Simulation summary

Ti in Im-3m, No. 229 by optB88-vdW => DOS within ~0.2 eV of E_F 2.218 states/eV per atom, average Fermi velocity 3.058 10⁵ m/s
V3Mn3Ga2N2 in P-4m2, No. 115, (110) biaxial strain, ε_∥ = -1.5%, ε_⊥ = 0 by GGA-PBE => DOS within ~0.2 eV of E_F 0.828 states/eV per atom, spin polarization ratio near the Fermi energy -0.01 %, maximum site-projected spin moment 1.675 μ_B, energy relative to the unstrained structure 7.290 meV atom⁻¹, average in-plane stress (tensile positive) -7.108 GPa